Calculated properties

Crystal, System, Theory, Length of the new Cl-Cd bond in the product [Å]
CdF2(111), "ligand transfer F* + AlCl(CH3)2 → Cl* + AlF(CH3)2, which hands Cl to a top Cd atom (originally bonded to 7 F), 1.50 nm² cell", r²SCAN+rVV10, 2.67